Q: What does MACE-MPA-0+D3(BJ) (machine-learned potential) give for LaAlO3 in Imma (+2% uniaxial strain along [001], other dimensions held)?
A: The strain energy is 4.944 meV/atom and the uniaxial tensile stress (negative in compression) is 7.118 GPa.

Q: What does PET-OMat-S (machine-learned potential) give for YScInN3 in Imm2 (+3.6% shear strain between [001] and [100])?
A: The strain energy is 3.151 meV/atom and the shear stress component is 2.063 GPa.

Task: estimate the PET-OMat-S (machine-learned potential) result for SrIn2Ag in P4/mmm (+1.5% uniaxial strain along [100]).
Answer: strain energy 0.546 meV/atom and uniaxial tensile stress (negative in compression) 0.425 GPa

Q: What does SevenNet-l3i5+D3(BJ) (machine-learned potential) give for calcite-type SrCO3 in R-3c (+1.5% uniaxial strain along [1-100])?
A: The strain energy is 0.580 meV/atom and the uniaxial tensile stress (negative in compression) is 0.872 GPa.

Q: What does EAM (force field) give for FeCoNiAl in P4mm (+3% shear strain between [100] and [001])?
A: The strain energy is 3.069 meV/atom and the shear stress component is 2.655 GPa.

Q: What does SevenNet-0 (machine-learned potential) give for WMo3N4 in P-6m2 (+2% uniaxial strain along [1-100])?
A: The strain energy is 3.462 meV/atom and the uniaxial tensile stress (negative in compression) is 5.524 GPa.

Task: estimate the PET-OMat-S (machine-learned potential) result for ScAlN2 in P4/mmm (+2% biaxial strain in the (110) plane, other dimensions held).
Answer: strain energy 11.87 meV/atom and mean in-plane stress (negative in compression) 8.919 GPa

Task: estimate the PET-OMat-S (machine-learned potential) result for Ba3Ti3O8 in C2/m (+2% uniaxial strain along [100], other dimensions held).
Answer: strain energy 3.714 meV/atom and uniaxial tensile stress (negative in compression) 4.045 GPa

Task: estimate the GGA-PBEsol result for Ge3Sb2S3Te3 in Cm (+1.5% biaxial strain in the (100) plane, other dimensions held).
Answer: strain energy 2.639 meV/atom and mean in-plane stress (negative in compression) 1.186 GPa

Q: What does BKS (force field) give for stishovite (SiO2) in P4_2/mnm (+1.2% uniaxial strain along [110])?
A: The strain energy is 2.071 meV/atom and the uniaxial tensile stress (negative in compression) is 7.140 GPa.

Q: What does PBE+D3(BJ) give for Bi2Sb4SeTe8 in Cm (+4.5% biaxial strain in the (100) plane)?
A: The strain energy is 17.53 meV/atom and the mean in-plane stress (negative in compression) is 1.725 GPa.

Q: What does r2SCAN+SOC give for a 2D form of In2TeSe (+1.5% biaxial strain in its plane)?
A: The strain energy is 3.373 meV/atom and the mean in-plane 2D stress (positive = tensile) is 0.918 N/m.

Q: What does GGA-PBE give for wurtzite InSb (+1.6% uniaxial strain along [1-100])?
A: The strain energy is 1.367 meV/atom and the uniaxial tensile stress (negative in compression) is 0.815 GPa.

Q: What does GFN1-xTB (tight binding) give for WMoS2Se2 in P-6m2 (-1.5% biaxial strain in the (0001) plane)?
A: The strain energy is 5.154 meV/atom and the mean in-plane stress (negative in compression) is -3.096 GPa.

Q: What does MACE-MPA-0 (machine-learned potential) give for Pd5InAs in P4/mmm (+2% biaxial strain in the (001) plane, other dimensions held)?
A: The strain energy is 11.11 meV/atom and the mean in-plane stress (negative in compression) is 5.061 GPa.

Q: What does GFN1-xTB (tight binding) give for In3Ga5N8 in Pm (+0.5% biaxial strain in the (001) plane)?
A: The strain energy is 0.405 meV/atom and the mean in-plane stress (negative in compression) is 0.859 GPa.

Q: What does SevenNet-0 (machine-learned potential) give for ZrTiH2 in Pmmm (+1% uniaxial strain along [010])?
A: The strain energy is 0.381 meV/atom and the uniaxial tensile stress (negative in compression) is 1.015 GPa.

Q: What does PET-OMAD-S (machine-learned potential) give for Zn4Se3Te in Cm (+2% uniaxial strain along [010])?
A: The strain energy is 2.179 meV/atom and the uniaxial tensile stress (negative in compression) is 1.440 GPa.

Task: estimate the MACE-MPA-0 (machine-learned potential) result for HfCo6Ge4Si2 in P-6m2 (-1% biaxial strain in the (11-20) plane).
Answer: strain energy 3.271 meV/atom and mean in-plane stress (negative in compression) -4.146 GPa

Task: estimate the EDIP (force field) result for 14H-SiC (+1.5% biaxial strain in the (10-10) plane, other dimensions held).
Answer: strain energy 8.052 meV/atom and mean in-plane stress (negative in compression) 8.148 GPa

Q: What does PET-MAD-S 1.6 (machine-learned potential) give for GeSiO4 in P2_1 (+2% biaxial strain in the (001) plane)?
A: The strain energy is 1.759 meV/atom and the mean in-plane stress (negative in compression) is 0.983 GPa.

Task: estimate the MACE-MPA-0 (machine-learned potential) result for Cu4PdNiSn2 in Pmm2 (-2% biaxial strain in the (001) plane).
Answer: strain energy 6.710 meV/atom and mean in-plane stress (negative in compression) -3.760 GPa

Q: What does GGA-PBEsol give for CrTiCN in Cm (+3.6% biaxial strain in the (001) plane, other dimensions held) (remark: doubtful)?
A: The strain energy is 46.00 meV/atom.

Q: What does Tersoff (force field) give for Ge5Si in P3m1 (-2% biaxial strain in the (0001) plane)?
A: The strain energy is 10.94 meV/atom and the mean in-plane stress (negative in compression) is -4.062 GPa.

Task: estimate the GGA-PBEsol result for Hf3NbO8 in Pm-3m (-1.5% biaxial strain in the (001) plane).
Answer: strain energy 9.569 meV/atom and mean in-plane stress (negative in compression) -9.689 GPa

Task: estimate the SevenNet-l3i5 (machine-learned potential) result for MgInAlO4 in R3m (+0.5% uniaxial strain along [0001]).
Answer: strain energy 0.160 meV/atom and uniaxial tensile stress (negative in compression) 0.903 GPa

Q: What does EAM (force field) give for PdCo2Ni in P21/m (+2% biaxial strain in the (100) plane)?
A: The strain energy is 7.520 meV/atom and the mean in-plane stress (negative in compression) is 4.889 GPa.

Task: estimate the GGA-PBE result for Ta3CN2 in Amm2 (+1.5% biaxial strain in the (010) plane, other dimensions held).
Answer: strain energy 11.18 meV/atom and mean in-plane stress (negative in compression) 9.882 GPa

Task: estimate the MACE-MPA-0 (machine-learned potential) result for K5AgS3 in P-62m (+3% biaxial strain in the (0001) plane).
Answer: strain energy 9.430 meV/atom and mean in-plane stress (negative in compression) 1.333 GPa

Q: What does LDA give for In2GaAlO6 in Cm (+0.75% uniaxial strain along [010])?
A: The strain energy is 0.285 meV/atom and the uniaxial tensile stress (negative in compression) is 1.411 GPa.

Q: What does GGA-PBEsol give for HfZr3N4 in P-6m2 (-0.75% biaxial strain in the (0001) plane)?
A: The strain energy is 2.692 meV/atom and the mean in-plane stress (negative in compression) is -4.598 GPa.

Task: estimate the MEAM (force field) result for Co6Pd in P-3m1 (+0.75% biaxial strain in the (0001) plane).
Answer: strain energy 1.490 meV/atom and mean in-plane stress (negative in compression) 2.675 GPa